Computed values

Within TASK, AgScSe2 [R-3m] is found to have a calculated VBM–CBM gap of 1.9 eV.
CoNiTe2O2 [P4mm] (-2.4% biaxial strain in the (001) plane) was studied in PBEsol+DMFT, where its calculated VBM–CBM gap equals 0.0 eV.
LaYW2N6 [Amm2] was studied in r2SCAN+rVV10, where its calculated VBM–CBM gap equals 1.5 eV.
ordered Mg0.5Hg0.5S [I41/amd, no. 141] was studied in HSE06, where its calculated VBM–CBM gap equals 0.0 eV.